DFT results

| Crystal | Case | Functional | Remark | Activation barrier for the back reaction starting from separately adsorbed products [eV] |
|---|---|---|---|---|
| the reaction MoO* → Mo* + O* on Mo(110) precovered with 7.1 C per nm² | 1.12 nm² cell | rev-vdW-DF2 | this method missed its lab check on clean surfaces' barriers; the surface itself rearranges; the layer rearranges into a lower form than its reference; the layer has a lower arrangement that the search missed; the layer rearranges into a higher form than its reference, and a lower one may exist; the search may have missed a lower arrangement of the layer; may include a further rebuilding of the surface; only an estimate, as no saddle converged | 0.93 |